DFT results

Calculations on hcp erbium with PBE (remark: 4f moments left out) yield a spin magnetic moment of Er of 0.00 μ_B. As measured, it has an ordered moment of 9 μB (hcp, for Er, neutron diffraction).